DFT results

GaRuF6 (R-3, rhombohedral), neutral ruthenium monovacancy, 32-site supercell by LDA+U → net spin moment of the cell 6 μB, largest spin moment on one atom 1.405 μB
MoWS3Se (Pmc2_1, orthorhombic) by HISS+SOC → calculated smallest direct gap 2.023 eV
spinel MgV2O4 (Fd-3m), Ca substituting for V, 25% Ca by DFT (r2SCAN) (remark: not the ground state; doubtful: the cells may differ in a second way, such as a distortion that only some of them made, so their differences needn't come from the stated change) → density of states within about 0.4 eV of the Fermi level 0.339 states/eV per atom
TlCs2Sb (P2_1/m, monoclinic), (0 1 0) surface plane, slab thickness = 4.7 Å by DFT-PBEsol → ionization energy 2.84 eV
Sr2GeAsSb (P-1, triclinic), (1 0 0) surface plane, slab thickness = 13.5 Å by DFT (r2SCAN) → electron affinity 2.96 eV
OsCl4 (Cmmm, orthorhombic), neutral chlorine monovacancy (2-fold site), Os-rich environment, 30 atoms per supercell by DFT-PBEsol (remark: doubtful: it includes the strain energy of another functional's geometry) → defect formation energy 2.59 eV
Mo3TaC2N2 (P-6m2, hexagonal), (11-20) surface plane, slab thickness = 5.8 Å by DFT (r2SCAN) → calculated band gap 0.00 eV
Ti4La3CaO12 (Pm, monoclinic), neutral oxygen monovacancy (site 1 of 8), 40-site supercell by DFT (r2SCAN) → density of states within about 0.4 eV of the Fermi level 0.412 states/eV per atom
Cu5Pd3 (Cmmm, orthorhombic), neutral palladium monovacancy (next to 10 Cu and 2 Pd), Cu-rich environment, 32 atoms per supercell by hybrid DFT (HSE06) (remark: doubtful: it includes the strain energy of another functional's geometry) → defect formation energy 1.05 eV
Sc5Se4S (I4/m, tetragonal), (1 0 0) surface plane, slab thickness = 8.5 Å by DFT (r2SCAN) → mean distance to the nearest neighbour 2.581 Å, distance between the film's outermost nuclei 7.963 Å, shortest distance between two atoms 2.527 Å
Ni3Si (Pm-3m, cubic), bismuth substitutional on nickel, site fraction 1/24 by hybrid DFT (HSE06) → density of states within about 0.4 eV of the Fermi level 0.375 states/eV per atom
InTl2Fr (P2_1/m, monoclinic), neutral thallium self-interstitial, 32-atom host supercell, chemical potentials taken from the elemental phases by SG4 (remark: doubtful: it includes the strain energy of another functional's geometry) → defect formation energy 1.19 eV
Fr2ScAgCl6 (Fm-3m), (110) surface, 14.7 Å film by hybrid DFT (HSE06) → calculated band gap 4.77 eV
Ru3RhPt2 (P3m1) by DFT (r2SCAN) → volume 14.2 Å³/atom
Pt2ZrSe5Te (Cm, monoclinic), 2D sheet, 2 ML by HSE06+D3 → calculated smallest direct gap 1.258 eV
SrRuIr2Ga4 (R-3m) by BEEF-vdW → density of states within about 0.4 eV of the Fermi level 0.406 states/eV per atom
CdMn3Ge2 (P6/mmm, hexagonal) by r²SCAN+rVV10 → density of states within about 0.4 eV of the Fermi level 0.490 states/eV per atom, spin polarisation near the Fermi level -25.06 %, largest spin moment on one atom 3.240 μB
Pd2MoGe3 (Pmc2_1, orthorhombic) by PET-OMat-S (machine-learned potential) → energy of formation -0.32 eV/atom
AgCu3Sc4O8 (R-3m, rhombohedral) by DFT (r2SCAN) → hole mass (harmonic mean over directions) 1.005 m_e, energy of mixing from ScCuO2 and ScAgO2 in the R-3m structure 12.76 meV/atom
MnTa (Pm-3m, cubic), (1 1 0) surface plane, slab thickness = 6.4 Å by optB88-vdW → net moment 0.40 μB/atom
In2SiS3 (P-1, triclinic), 2D sheet, layer count 1 by rVV10 → cleavage energy 0.42 J/m2
Ni5Pd2Pt2 (C2/m, monoclinic), (1 0 0) surface plane, slab thickness = 15.6 Å by HISS → work function 4.49 eV
Pd2SrSb2, thin (100)-oriented layer, roughly 14 angstroms thick by DFT-PBEsol → calculated band gap 0.00 eV
Ti4Mg2CN (P-3m1, trigonal), phosphorus substitutional on carbon, site fraction 1/4 by DFT (r2SCAN) → density of states within about 0.4 eV of the Fermi level 0.626 states/eV per atom